1. AgMg(SO4)2 in C2/m: r²SCAN 44 component of the elastic stiffness tensor in Voigt notation -58.2 GPa, 55 component of the elastic stiffness tensor in Voigt notation 47.5 GPa, 66 component of the elastic stiffness tensor in Voigt notation 6.9 GPa, 15 component of the elastic stiffness tensor in Voigt notation 19.8 GPa, 25 component of the elastic stiffness tensor in Voigt notation 8.3 GPa, 35 component of the elastic stiffness tensor in Voigt notation 4.7 GPa
2. Ta5Nb6Pt in Immm: r²SCAN 44 component of the elastic stiffness tensor in Voigt notation 48.9 GPa, 55 component of the elastic stiffness tensor in Voigt notation 57.1 GPa, 66 component of the elastic stiffness tensor in Voigt notation 49.3 GPa
3. Sc8NiZn2 in C2/m: r²SCAN 44 component of the elastic stiffness tensor in Voigt notation 50.6 GPa, 55 component of the elastic stiffness tensor in Voigt notation 16.3 GPa, 66 component of the elastic stiffness tensor in Voigt notation 47.0 GPa, 15 component of the elastic stiffness tensor in Voigt notation -3.3 GPa, 25 component of the elastic stiffness tensor in Voigt notation 4.1 GPa, 35 component of the elastic stiffness tensor in Voigt notation -5.5 GPa
4. V2Si in Pnma: r²SCAN 44 component of the elastic stiffness tensor in Voigt notation 102 GPa, 55 component of the elastic stiffness tensor in Voigt notation 87.9 GPa, 66 component of the elastic stiffness tensor in Voigt notation 131 GPa
5. DyIrGe2 in Immm: r²SCAN 11 component of the elastic stiffness tensor in Voigt notation 217 GPa, 12 component of the elastic stiffness tensor in Voigt notation 63.5 GPa, 13 component of the elastic stiffness tensor in Voigt notation 110 GPa, 22 component of the elastic stiffness tensor in Voigt notation 279 GPa, 23 component of the elastic stiffness tensor in Voigt notation 88.1 GPa, 33 component of the elastic stiffness tensor in Voigt notation 205 GPa
6. SrRh2Zn2B in P4/mmm: r²SCAN 11 component of the elastic stiffness tensor in Voigt notation 278 GPa, 12 component of the elastic stiffness tensor in Voigt notation 71.9 GPa, 13 component of the elastic stiffness tensor in Voigt notation 45.1 GPa, 33 component of the elastic stiffness tensor in Voigt notation 156 GPa, 44 component of the elastic stiffness tensor in Voigt notation 50.8 GPa, 66 component of the elastic stiffness tensor in Voigt notation 70.1 GPa
7. NiCu2Zn6 in P-3m1: r²SCAN 11 component of the elastic stiffness tensor in Voigt notation 231 GPa, 12 component of the elastic stiffness tensor in Voigt notation 92.5 GPa, 13 component of the elastic stiffness tensor in Voigt notation 61.3 GPa, 33 component of the elastic stiffness tensor in Voigt notation 233 GPa, 44 component of the elastic stiffness tensor in Voigt notation 38.5 GPa, 14 component of the elastic stiffness tensor in Voigt notation 40.6 GPa
8. Nd3TaO7 in Cmcm: r²SCAN 44 component of the elastic stiffness tensor in Voigt notation 72.3 GPa, 55 component of the elastic stiffness tensor in Voigt notation 108 GPa, 66 component of the elastic stiffness tensor in Voigt notation 78.4 GPa
9. K2SnAs2Se6 in P-3: r2SCAN+rVV10 11 component of the elastic stiffness tensor in Voigt notation 67.6 GPa, 12 component of the elastic stiffness tensor in Voigt notation 34.3 GPa, 13 component of the elastic stiffness tensor in Voigt notation 10.5 GPa, 33 component of the elastic stiffness tensor in Voigt notation 38.0 GPa, 44 component of the elastic stiffness tensor in Voigt notation 11.2 GPa, 14 component of the elastic stiffness tensor in Voigt notation 1.1 GPa
10. PtCu6 in R-3m: r²SCAN 11 component of the elastic stiffness tensor in Voigt notation 280 GPa, 12 component of the elastic stiffness tensor in Voigt notation 136 GPa, 13 component of the elastic stiffness tensor in Voigt notation 109 GPa, 33 component of the elastic stiffness tensor in Voigt notation 313 GPa, 44 component of the elastic stiffness tensor in Voigt notation 34.4 GPa, 14 component of the elastic stiffness tensor in Voigt notation 49.3 GPa
11. Bi2Se2S in Immm: r2SCAN+rVV10 44 component of the elastic stiffness tensor in Voigt notation 5.8 GPa, 55 component of the elastic stiffness tensor in Voigt notation 23.3 GPa, 66 component of the elastic stiffness tensor in Voigt notation 18.6 GPa
12. TlHoS2 in R-3m: r2SCAN+rVV10 11 component of the elastic stiffness tensor in Voigt notation 99.7 GPa, 12 component of the elastic stiffness tensor in Voigt notation 27.7 GPa, 13 component of the elastic stiffness tensor in Voigt notation 34.4 GPa, 33 component of the elastic stiffness tensor in Voigt notation 95.0 GPa, 44 component of the elastic stiffness tensor in Voigt notation 31.4 GPa, 14 component of the elastic stiffness tensor in Voigt notation 12.1 GPa